First-principles data

With PET-MAD-S 1.6 (machine-learned potential), we obtain for Ti₄C₃N (#221) a modulus of rigidity (Hill average) of 182.0 GPa, a Young's modulus E in the Hill approximation of 441.1 GPa, an elastic constant C11 of 530.9 GPa, an elastic constant C12 of 117.2 GPa, an elastic constant C44 of 167.1 GPa and a Poisson's ratio (Hill) of 0.212.
With Stillinger-Weber (force field), we obtain for Hg₃Se₂Te (#156) a modulus of rigidity (Hill average) of 16.52 GPa, a Young's modulus E in the Hill approximation of 44.40 GPa, an elastic constant C11 of 69.68 GPa, an elastic constant C12 of 37.33 GPa, an elastic constant C13 of 34.39 GPa and an elastic constant C33 of 75.52 GPa.
Calculations on ZnAc₂Ge (#225) with PET-OMat-S (machine-learned potential) yield a modulus of rigidity (Hill average) of 21.22 GPa, a Young's modulus E in the Hill approximation of 54.90 GPa, an elastic constant C11 of 67.90 GPa, an elastic constant C12 of 32.50 GPa, an elastic constant C44 of 23.96 GPa and a Poisson's ratio (Hill) of 0.293.
Calculations on Ga₂InSb₃ (#119) with PET-OMat-S (machine-learned potential) yield a modulus of rigidity (Hill average) of 22.51 GPa, a Young's modulus E in the Hill approximation of 56.86 GPa, an elastic constant C11 of 72.81 GPa, an elastic constant C12 of 15.87 GPa, an elastic constant C13 of 30.64 GPa and an elastic constant C33 of 60.30 GPa.
With PET-OMat-S (machine-learned potential), we obtain for Ge₃Si₇ (#119) a modulus of rigidity (Hill average) of 55.66 GPa, a Young's modulus E in the Hill approximation of 134.7 GPa, an elastic constant C11 of 162.1 GPa, an elastic constant C12 of 22.87 GPa, an elastic constant C13 of 48.20 GPa and an elastic constant C33 of 133.6 GPa.
Calculations on B1 InN with DFT (PBEsol) yield a modulus of rigidity (Hill average) of 104.8 GPa, a Young's modulus E in the Hill approximation of 263.1 GPa, an elastic constant C11 of 287.8 GPa, an elastic constant C12 of 124.9 GPa, an elastic constant C44 of 124.1 GPa and a Poisson's ratio (Hill) of 0.255.
With DFT (PBEsol), we obtain for In₃PAs₂ (#119) a modulus of rigidity (Hill average) of 27.92 GPa, a Young's modulus E in the Hill approximation of 72.32 GPa, an elastic constant C11 of 102.2 GPa, an elastic constant C12 of 28.03 GPa, an elastic constant C13 of 46.65 GPa and an elastic constant C33 of 82.65 GPa.
With DFT (PBE), we obtain for SrTe₂ (#205) a modulus of rigidity (Hill average) of 6.42 GPa, a Young's modulus E in the Hill approximation of 17.73 GPa, an elastic constant C11 of 36.50 GPa, an elastic constant C12 of 18.74 GPa and an elastic constant C44 of 5.16 GPa.
Calculations on TiSnPb₂O₆ (#38) with SevenNet-0 (machine-learned potential) yield a modulus of rigidity (Hill average) of 31.62 GPa, a Young's modulus E in the Hill approximation of 81.44 GPa, a Poisson's ratio (Hill) of 0.288, an aggregate compressional wave velocity V_P of 3.779 km/s, a S-wave velocity of the polycrystalline material of 2.063 km/s and a Debye temperature (elastic) of 277.0 K.
With PET-OMat-S (machine-learned potential), we obtain for PdNiSi2 (Pmm2) (remark: doubtful) a modulus of rigidity (Hill average) of 53.67 GPa, a Young's modulus E in the Hill approximation of 144.8 GPa, a Poisson's ratio (Hill) of 0.349, an aggregate compressional wave velocity V_P of 5.731 km/s, a S-wave velocity of the polycrystalline material of 2.758 km/s and a Debye temperature (elastic) of 392.4 K.
Calculations on Ru₂GeSi (#4) with PET-OMat-S (machine-learned potential) yield a modulus of rigidity (Hill average) of 78.18 GPa and a Young's modulus E in the Hill approximation of 204.7 GPa.
Calculations on PtAgPb (Imma) with PET-OMAD-S (machine-learned potential) (remark: doubtful: it relaxed to a cell whose proportions differ from the given one's by over 8%) yield a modulus of rigidity (Hill average) of 21.80 GPa, a Young's modulus E in the Hill approximation of 60.75 GPa, a Poisson's ratio (Hill) of 0.393, an aggregate compressional wave velocity V_P of 2.940 km/s, a S-wave velocity of the polycrystalline material of 1.234 km/s and a Debye temperature (elastic) of 153.8 K.
Calculations on NiAgCuIn (Pmmm) with SevenNet-0 (machine-learned potential) yield a modulus of rigidity (Hill average) of 26.74 GPa, a Young's modulus E in the Hill approximation of 74.54 GPa, a Poisson's ratio (Hill) of 0.394, an aggregate compressional wave velocity V_P of 4.035 km/s, a S-wave velocity of the polycrystalline material of 1.689 km/s and a Debye temperature (elastic) of 229.2 K.
Calculations on TiHfN₂ (#59) with PET-OMat-S (machine-learned potential) yield a modulus of rigidity (Hill average) of 125.9 GPa, a Young's modulus E in the Hill approximation of 322.9 GPa, a Poisson's ratio (Hill) of 0.283, an aggregate compressional wave velocity V_P of 6.491 km/s, a S-wave velocity of the polycrystalline material of 3.573 km/s and a Debye temperature (elastic) of 537.9 K.
With SevenNet-0 (machine-learned potential), we obtain for Al₂Ga₂Sb₃As (#8) a modulus of rigidity (Hill average) of 18.67 GPa, a Young's modulus E in the Hill approximation of 49.60 GPa, a Poisson's ratio (Hill) of 0.328, a calculated Vickers hardness (empirical relation) of 2.819 GPa, an aggregate compressional wave velocity V_P of 3.965 km/s and a S-wave velocity of the polycrystalline material of 2.004 km/s.
Calculations on Cu₅Fe₃ (#99) with MACE-MPA-0 (machine-learned potential) yield a modulus of rigidity (Hill average) of 44.43 GPa, a Young's modulus E in the Hill approximation of 119.8 GPa and a Poisson's ratio (Hill) of 0.348.
With PET-OMat-S+D3(BJ) (machine-learned potential), we obtain for ZnMg₃O₄ (#221) a modulus of rigidity (Hill average) of 113.1 GPa, a Young's modulus E in the Hill approximation of 278.1 GPa, an energy relative to the R3̄m phase of -3.09 meV per atom, a Poisson's ratio (Hill) of 0.229, an aggregate compressional wave velocity V_P of 8.538 km/s and a S-wave velocity of the polycrystalline material of 5.060 km/s.
With EAM (force field), we obtain for CuAgCo (#156) a modulus of rigidity (Hill average) of 38.64 GPa, a Young's modulus E in the Hill approximation of 105.7 GPa, an elastic constant C11 of 199.3 GPa, an elastic constant C12 of 105.2 GPa, an elastic constant C13 of 93.61 GPa and an elastic constant C33 of 219.0 GPa.
Calculations on Sn₂NiCu₃Ag₂ (#6) with PET-OMat-S (machine-learned potential) yield a modulus of rigidity (Hill average) of 25.67 GPa and a Young's modulus E in the Hill approximation of 70.81 GPa.
Calculations on Ru₄AsP (#99) with PET-OMat-S (machine-learned potential) yield a modulus of rigidity (Hill average) of 79.57 GPa, a Young's modulus E in the Hill approximation of 213.7 GPa, an elastic constant C11 of 311.2 GPa, an elastic constant C12 of 155.3 GPa, an elastic constant C13 of 164.6 GPa and an elastic constant C33 of 493.3 GPa.
With rev-vdW-DF2, we obtain for AsP (#36) a modulus of rigidity (Hill average) of 21.19 GPa, a Young's modulus E in the Hill approximation of 52.65 GPa and a Poisson's ratio (Hill) of 0.242.
Calculations on hexagonal CdTe (hexagonal wurtzite as starting point) with MACE-MPA-0 (machine-learned potential) yield a modulus of rigidity (Hill average) of 11.72 GPa, a Young's modulus E in the Hill approximation of 31.44 GPa, an elastic constant C11 of 49.78 GPa, an elastic constant C12 of 28.60 GPa, an elastic constant C13 of 20.29 GPa and an elastic constant C33 of 60.01 GPa. In the lab, CdTe (F-43m) shows a shear modulus of 13.9 GPa (polycrystal). In the lab, CdTe (zincblende, F-43m) shows a Young's modulus of 37 GPa.
With PET-OMat-S (machine-learned potential), we obtain for MoZr₂MnB₈ (#47) a modulus of rigidity (Hill average) of 189.9 GPa, a Young's modulus E in the Hill approximation of 454.1 GPa, a Poisson's ratio (Hill) of 0.195, an aggregate compressional wave velocity V_P of 8.945 km/s, a S-wave velocity of the polycrystalline material of 5.505 km/s and a Debye temperature (elastic) of 860.9 K.
With DFT (PBE), we obtain for Sn₅Si₃ (#215) a modulus of rigidity (Hill average) of 29.63 GPa, a Young's modulus E in the Hill approximation of 73.79 GPa, an elastic constant C11 of 77.88 GPa, an elastic constant C12 of 33.49 GPa, an elastic constant C44 of 35.95 GPa and a Poisson's ratio (Hill) of 0.245.